Calculations on tetragonal lithium metaborate with the Bethe-Salpeter equation for an X-ray absorption spectrum (on r2SCAN's bands) yield a B K-edge XANES first-peak cross section (BSE) of 17.8 Mb.